Computed values

4H-silicon carbide, Sc–Ti complex (Sc(Si)–Ti(Si)), 4H polytype, charge 0, spin 1/2, on the quasi-cubic site of Si and the quasi-cubic site of Si, about C1 symmetry, nucleus: C with 4 Si at 1.87 to 1.90 Å, 2.8 Å from the atom with the most spin, the lower in isotropic coupling's size of 2 such; PBEsol on HSE06 geometries; isotropic HFCC for ¹³C 7.31 MHz; b(¹³C) (where A∥ = a + 2b) 6.13 MHz; atomic spin population (Voronoi partitioning) 0.057 electrons
carbon [Fd3̄m], substitutional Y impurity (Y(C)), charge +2, spin 3/2, about C3v symmetry, nucleus: C with 3 C at 1.48 to 1.51 Å and 1 Y at 2.00 Å, with the most spin, mean of 3 alike; PBEsol on HSE06 geometries (remark: the ground state is unsure); isotropic HFCC for ¹³C 23.7 MHz; b(¹³C) (where A∥ = a + 2b) 17.4 MHz; atomic spin population (Voronoi partitioning) 0.427 electrons